First-principles data

Crystal  Space group  Functional  Remark  Energy of formation [eV/atom]
Ta2NbAl9  Fmmm  HSE06  doubtful: it includes the strain energy of another functional's geometry  -0.44
Li2Ga2S3Se  C2  r2SCAN+D3(BJ)-ATM  doubtful: it includes the strain energy of another functional's geometry  -1.20
CuNi2Si  P4/mmm  SCAN  doubtful: it includes the strain energy of another functional's geometry  -0.34
HgSbO2I  P21/m  HSE06  doubtful: it relaxed to a cell whose proportions differ from the given one's by over 8%  -0.82